{"compound": "La8Si5As", "space_group": "I-4", "method": "r2SCAN", "mean atoms-in-molecules (AIM) charge on La [e]": 1.39, "mean atoms-in-molecules (AIM) charge on Si [e]": -1.87, "mean atoms-in-molecules (AIM) charge on As [e]": -1.74}
{"compound": "SrCaAg", "space_group": "C2/m", "method": "r2SCAN", "mean atoms-in-molecules (AIM) charge on Sr [e]": 1.03, "mean atoms-in-molecules (AIM) charge on Ca [e]": 0.83, "mean atoms-in-molecules (AIM) charge on Ag [e]": -1.86}
{"compound": "LiRhCd2", "space_group": "Fm-3m", "method": "r2SCAN", "mean atoms-in-molecules (AIM) charge on Li [e]": 0.86, "mean atoms-in-molecules (AIM) charge on Rh [e]": -0.83, "mean atoms-in-molecules (AIM) charge on Cd [e]": -0.01}
{"compound": "TaV5Ru6", "space_group": "Cmmm", "method": "r2SCAN", "mean atoms-in-molecules (AIM) charge on Ta [e]": 1.24, "mean atoms-in-molecules (AIM) charge on V [e]": 1.11, "mean atoms-in-molecules (AIM) charge on Ru [e]": -1.13}
{"compound": "alpha-MgH2", "space_group": "P42/mnm", "method": "r2SCAN", "mean atoms-in-molecules (AIM) charge on Mg [e]": 1.68, "mean atoms-in-molecules (AIM) charge on H [e]": -0.84}
{"compound": "Ba3Ga8", "space_group": "Immm", "method": "r2SCAN", "mean atoms-in-molecules (AIM) charge on Ba [e]": 1.22, "mean atoms-in-molecules (AIM) charge on Ga [e]": -0.46}
{"compound": "La8Zr", "space_group": "I4/mmm", "method": "r2SCAN", "mean atoms-in-molecules (AIM) charge on La [e]": 0.12, "mean atoms-in-molecules (AIM) charge on Zr [e]": -0.94}
{"compound": "BaCaMgF6", "space_group": "P-31c", "method": "r2SCAN", "mean atoms-in-molecules (AIM) charge on Ba [e]": 1.76, "mean atoms-in-molecules (AIM) charge on Ca [e]": 1.67, "mean atoms-in-molecules (AIM) charge on Mg [e]": 1.79, "mean atoms-in-molecules (AIM) charge on F [e]": -0.87}
{"compound": "ordered CoIn0.2Al0.8", "space_group": "P4/mmm", "method": "r2SCAN", "mean atoms-in-molecules (AIM) charge on Co [e]": -1.64, "mean atoms-in-molecules (AIM) charge on In [e]": 0.29, "mean atoms-in-molecules (AIM) charge on Al [e]": 1.97}
{"compound": "ScTiSnC", "space_group": "P63mc", "method": "r2SCAN", "mean atoms-in-molecules (AIM) charge on Sc [e]": 1.57, "mean atoms-in-molecules (AIM) charge on Ti [e]": 1.54, "mean atoms-in-molecules (AIM) charge on Sn [e]": -0.95, "mean atoms-in-molecules (AIM) charge on C [e]": -2.16}
{"compound": "CaGaAl", "space_group": "P-6m2", "method": "r2SCAN", "mean atoms-in-molecules (AIM) charge on Ca [e]": 1.36, "mean atoms-in-molecules (AIM) charge on Ga [e]": -2.01, "mean atoms-in-molecules (AIM) charge on Al [e]": 0.65}
{"compound": "CaNiSi2", "space_group": "P63/mmc", "method": "r2SCAN", "mean atoms-in-molecules (AIM) charge on Ca [e]": 1.35, "mean atoms-in-molecules (AIM) charge on Ni [e]": -0.84, "mean atoms-in-molecules (AIM) charge on Si [e]": -0.26}